First-principles data

compound, symmetry, case, method, remark, result, expt.
TaMo3S8, Imm2, on the lattice of TaMo3Se8, mTASK, -, density of states within about 0.4 eV of the Fermi energy 0.208 states/eV per atom, -
C7H6N4Se3, P-1, -, rVV10, -, arithmetic mean of the Voigt and Reuss shear moduli 4.89 GPa; Young's modulus (Voigt–Reuss–Hill average) 12.94 GPa; isotropic Poisson ratio (VRH) 0.324, -
Cd2OSe, P4/nmm, on the lattice of Ca2OSe, TPSS, -, density of states within about 0.2 eV of the Fermi energy 0.212 states/eV per atom, -
Nb₆Ni₃Pt, #38, external pressure of 8 GPa, r2SCAN meta-GGA, -, lattice parameter a 4.030 angstrom; length of lattice vector b 3.631 angstrom; c-axis lattice parameter 20.17 angstrom; theoretical density 10.45 g/cc; nearest-neighbor distance averaged over all atoms 2.640 angstrom; mean bond length between the Nb site and its 12 nearest neighbours 2.788 angstrom, -
CoIn4, Im-3m, -, r2SCAN meta-GGA, -, formation enthalpy 0.00 eV atom⁻¹, -
SrFeHgGa₂, #123, -, DFT (PBEsol), not the ground state; doubtful, density of states within about 0.2 eV of the Fermi energy 0.457 states/eV per atom, -
In3AlP2Sb2, Pm, -, DFT (PBEsol), -, formation enthalpy -0.10 eV atom⁻¹, -
MoB, I41/amd, -4.5% uniaxial strain along [001], HSE06 hybrid DFT, -, theoretical energy gap 0.00 eV, "unstrained MoB (α, I41/amd): band gap 0 eV (metallic, no gap)"
Cd₄OS₃, #31, uniaxial strain ε = +3% along [100], r2SCAN meta-GGA, -, atomic volume 23.0 Å^3/atom, -
ZrTiSi, #139, -, r2SCAN meta-GGA, -, density of states within about 0.2 eV of the Fermi energy 0.905 states/eV per atom; arithmetic mean of the Voigt and Reuss shear moduli 67.89 GPa; Young's modulus (Voigt–Reuss–Hill average) 174.7 GPa; elastic stiffness c11 179.4 GPa; elastic stiffness c12 134.0 GPa; elastic stiffness c13 77.42 GPa, -
CsO₄Cl, #137, -, MACE-MPA-0 (machine-learned potential), -, formation enthalpy -0.85 eV atom⁻¹, "CsO4Cl (orthorhombic, Pnma): formation enthalpy -103.86 kcal/mol (298 K)"
Na4GaCl5, C2/m, -, r2SCAN meta-GGA, -, hole effective mass (harmonic mean over directions) 2.256 mₑ, -
MgBe₃Se₄, #215, "(001) biaxial strain, ε = +1.5%", HSE06+BSE, -, index of refraction n at a wavelength of 589 nm accounting for electron-hole attraction 2.585, -
ordered Cd₀.₅Zn₀.₅Se₀.₈₇₅Te₀.₁₂₅, #25, -, PBEsol+D3, -, hole effective mass (harmonic mean over directions) 0.189 mₑ, -
La₂InTe, #166, -, HSE06 hybrid DFT, -, elastic stiffness c13 42.50 GPa; elastic stiffness c33 78.62 GPa; elastic stiffness c44 44.06 GPa; isotropic Poisson ratio (VRH) 0.304; polycrystalline longitudinal sound velocity 3.586 km s⁻¹; aggregate shear-wave velocity VS 1.904 km s⁻¹, -
Pt₇Ni, #225, uniaxial strain ε = -3% along [111], HSEsol, -, magnetization M 0.43 Bohr magnetons per atom, -
AuAsSe, P21/m, at 3 GPa, DFT-LDA, doubtful, density of states within about 0.2 eV of the Fermi energy 0.364 states/eV per atom, -
ordered In₀.₅Ga₀.₅Te₀.₇₅S₀.₂₅, #65, -, DFT-LDA, doubtful: it includes the strain energy of another functional's geometry, formation enthalpy -0.33 eV atom⁻¹, -
VPt₄Si₅, #156, "(0001) biaxial strain, ε = +1.6%", r2SCAN meta-GGA, -, lattice parameter a 3.995 angstrom; c-axis lattice parameter 11.91 angstrom; theoretical density 9.803 g/cc; nearest-neighbor distance averaged over all atoms 2.455 angstrom; shortest Pt–neighbor distance in the first coordination shell 2.399 angstrom; maximum distance from Pt to its first-shell neighbors 2.842 angstrom, -
PtNi₇, #187, -, MEAM (force field), -, atomic volume 11.5 Å^3/atom, -
Mg₆TiSe₈, #225, -, r2SCAN meta-GGA, -, onset of the high-absorption region (α ≥ 10/μm) 1.411 eV; R at 589 nm 21.73 %; refractive index at a wavelength of 589 nm 2.727; Im(ñ) at 589 nm 0.217; refractive index at a wavelength of 193 nm 2.448; Im(ñ) at 193 nm 2.171, -
Mg₂GdPt₉, #166, at the lattice parameters of Mg₂GdNi₉, MS-B86bl, -, density of states within about 0.4 eV of the Fermi energy 0.493 states/eV per atom; spin polarization near the Fermi level 0.31 %; maximum local spin moment 6.819 Bohr magnetons, -
Gd₃TiO, #115, -, DFT (PBEsol), doubtful, magnetization M 0.00 Bohr magnetons per atom, -
Cs2NaBi, P63/mmc, -, PET-MAD-S 1.6 (machine-learned potential), -, elastic stiffness c44 8.22 GPa; isotropic Poisson ratio (VRH) 0.161; polycrystalline longitudinal sound velocity 2.278 km s⁻¹; aggregate shear-wave velocity VS 1.448 km s⁻¹; Debye temperature from elastic constants 130.2 K, -